Calculated properties

Crystal & Space group & Theory & Remark & Result \\
\hline
AuGaSe2 & No. 166 & HSE06 & - & formation energy per atom -0.37 eV per atom \\
Ca5As7P & No. 8 & LAK & doubtful: it includes the strain energy of another functional's geometry & E_mix (ref. Ca5P8 and Ca5As8, both C2/m) 0.642 meV per atom \\